Calculated properties

DFT-r2SCAN run on Al7Cu5Np (Imm2) finished: net magnetization = 0.00 μ_B/atom
r2SCAN+U run on MnK2P4O12 (Cc) finished: net magnetization = 0.00 μ_B/atom
DFT-r2SCAN run on Li7Nb8O24 (P1) finished: net magnetization = 0.03 μ_B/atom
r2SCAN+U run on MoGaSr2O6 (P2_1/c) finished: net magnetization = 0.10 μ_B/atom
DFT-r2SCAN run on Am2SrBaO6 (P2_1/m) finished: net magnetization = 0.00 μ_B/atom
DFT-r2SCAN run on Sn3La5Cl (P6_3/mcm) finished: net magnetization = 0.22 μ_B/atom
DFT-r2SCAN run on MnW3Nb4 (P4/mmm) finished: net magnetization = 0.00 μ_B/atom
DFT-r2SCAN run on SnZn2Ru4Ge (P4/mmm) finished: net magnetization = 0.13 μ_B/atom